Calculated properties

crystal, system, theory, remark, result
"first intermediate in the aqueous oxidation of the Si-Si bond of SiH(OH)-Si on an edge of a ten-atom cage cut from silicon and capped with H, as on a (100) face (a cluster model of silicon) by H2O2", "3 further explicit waters, etchant at 1 mol/L, multistep oxidation; at this point: adduct", ωB97M-V/SMD//B3LYP-D4, -, Si-Si Wiberg bond order (bond to the leaving group) 0.91; charge of the central Si in Knizia's intrinsic atomic orbital scheme 0.80 e; intrinsic atomic orbital (IAO) charge of the departing silicon -0.01 e
gas-phase Al(C2H5)3 + Si2H6 silylation product complex before separation into Al(C2H5)2(SiH3) and SiH3CH2CH3, singlet spin state, PBE0-D3(BJ)//ωB97X-D3(BJ), not checked against measurements, enthalpy relative to the separated reactants at 298 K -44.6 kJ/mol